Pb2HfZrO6 in I4mm | PBEsol+U | me*: 0.32 m_e
LiNbO3 in C2/m, +1% biaxial strain in the (001) plane, other dimensions held | PBEsol (remark: doubtful) | me*: 3.85 m_e